DFT results

monoclinic Hf2N6TiZr3 (space group No. 8) by PBEsol -> electronic DOS in a window of about ±0.4 eV centered on the Fermi energy 0.349 states/eV per atom
orthorhombic HfSi8Ti2Zr (space group No. 38), biaxially strained by +2% in the (001) plane, cell otherwise fixed by SCAN -> electronic DOS in a window of about ±0.4 eV centered on the Fermi energy 0.268 states/eV per atom
trigonal Al2C4Mo3Ti3 (space group No. 156), P = 7.5 GPa by PBE -> electronic DOS in a window of about ±0.4 eV centered on the Fermi energy 0.410 states/eV per atom
orthorhombic CoPt3Si8 (space group No. 65), +3% [001] uniaxial strain by PBEsol -> electronic DOS in a window of about ±0.4 eV centered on the Fermi energy 0.206 states/eV per atom
Zr4SSeTe6 (space group P3m1), on the lattice of Mo4SSeTe6 by optB88-vdW (remark: doubtful) -> electronic DOS in a window of about ±0.4 eV centered on the Fermi energy 0.873 states/eV per atom
tetragonal Hf2NbO8Ti (space group No. 111) by PBE (remark: doubtful: the run may have ended in a false, metastable or unconverged electronic or spin state) -> electronic DOS in a window of about ±0.4 eV centered on the Fermi energy 0.358 states/eV per atom, largest local spin magnetic moment μ_spin 0.000 μ_B
tetragonal sodium thallide (NaTl) (space group No. 141) by PBE -> electronic DOS in a window of about ±0.4 eV centered on the Fermi energy 0.389 states/eV per atom
orthorhombic Al13CdCo2 (space group No. 38), biaxially strained by +1% in the (001) plane, cell otherwise fixed by WC -> electronic DOS in a window of about ±0.4 eV centered on the Fermi energy 0.451 states/eV per atom
CoAuAg2 (space group Pmm2), spins alternating (001) planes by LDA -> electronic DOS in a window of about ±0.4 eV centered on the Fermi energy 0.952 states/eV per atom, largest local spin magnetic moment μ_spin 1.670 μ_B
VN (space group I4/mmm) by PBEsol -> electronic DOS in a window of about ±0.4 eV centered on the Fermi energy 0.836 states/eV per atom, largest local spin magnetic moment μ_spin 0.000 μ_B
monoclinic CHfN2Zr2 (space group No. 5), +3.6% [010] uniaxial strain by LAK -> electronic DOS in a window of about ±0.4 eV centered on the Fermi energy 0.260 states/eV per atom
monoclinic O12Te3W (space group No. 6), at the lattice parameters of WMo3O12 by rev-vdW-DF2 (remark: doubtful) -> electronic DOS in a window of about ±0.4 eV centered on the Fermi energy 0.267 states/eV per atom